MgRhRuSi in F4̄3m, Ge_Si center, 1 out of 8 by PET-OMAD-S (machine-learned potential) -> substitution energy E_sub 0.7 eV
Y2ScZn in P4mm, (110) surface, 7.3 Å film by hybrid DFT (HSE06) -> density of states within about 0.2 eV of the Fermi energy 1.224 states/eV per atom
SiC2N4 in Pn-3m, Co substituting for C, 1 in 16 by hybrid DFT (HSE06) -> computed electronic gap between occupied and empty levels 2.041 eV, net magnetic moment of the simulation cell (spin only) 1 μB, largest local magnetic moment (spin contribution) 1.566 μB
AsNiZn in F4̄3m, Mg_Zn center, 1 out of 8 by DFT (LDA) -> density of states within about 0.4 eV of the Fermi energy 0.427 states/eV per atom
BBe₂FO₃ in R3̄c, H_O center, 1 out of 18 by DFT (r2SCAN) -> net magnetic moment of the simulation cell (spin only) 1 μB, largest local magnetic moment (spin contribution) 0.042 μB
MoNbSe₃Te in Pmn2₁, 2D form, 1-layer slab by r²SCAN+D3(BJ) -> energy of cleavage 0.5 J m-2
NOZr₆ in R3̄, S_N center, 1 out of 4 by DFT (r2SCAN) -> density of states within about 0.4 eV of the Fermi energy 0.585 states/eV per atom
Nd2Pt2O7 in Fd-3m, neutral O vacancy (next to 4 Nd), 44-atom cell by DFT (r2SCAN) (remark: doubtful) -> net magnetic moment of the simulation cell (spin only) 25.78 μB, largest local magnetic moment (spin contribution) 2.807 μB
CGaNbTi in P6₃mc, Al_Ga center, doped with 25% aluminum by rev-vdW-DF2 -> density of states within about 0.4 eV of the Fermi energy 0.343 states/eV per atom
Ta4TiVO12 in Cm by DFT (PBEsol) (remark: doubtful) -> ΔE_f -2.8 eV per atom
CuRh₅ in P4/mmm, (1 1 0) surface, 7.6-Å-thick slab by hybrid DFT (HSE06) (remark: doubtful: it includes the strain energy of another functional's geometry) -> surface energy σ 2.5 J m-2
Cd₆HgS₄Se₃ in R3m, In_Cd center (site 4 of 6), 1 out of 18 by DFT (PBEsol) -> substitution energy E_sub 0.6 eV
Ge₂N₂O in Cmc2₁, Br_N center, 1 out of 16 by DFT (r2SCAN) -> substitution energy E_sub 4.2 eV
Ir3Ni in P-6m2 by DFT (r2SCAN) -> unit-cell parameter a 2.705 Å, c lattice constant 8.492 Å
BaBi₂Zn₂ in I4/mmm, neutral V_Ba center, 25-atom cell, μ_i = μ_i(pure element) by AM05 (remark: doubtful: it includes the strain energy of another functional's geometry) -> defect formation enthalpy ΔH_f 3.5 eV
Fe₄NbZr in F4̄3m by mBEEF -> magnetization M 1.0 μB per atom